## monoclinic Sn2SeSO10 [C2, monoclinic], at a pressure of 1.5 GPa
PBEsol+D3 results
calculated Eg: 2.55 eV

## rhombohedral Pb2ScBiO6 [R-3, rhombohedral]
WC results
electron effective mass: 0.53 m_0